Computed values

Task: estimate the SevenNet-0 (machine-learned potential) result for monoclinic InGa3P2Sb2 [Cm, no. 8].
Answer: volume 26 Å³/atom

Task: estimate the rVV10 result for the (100) surface of Hf3NbN4 [C2/m] (15.5 Å film).
Answer: average DOS within approximately ±0.2 eV of the Fermi level 0.425 states/eV per atom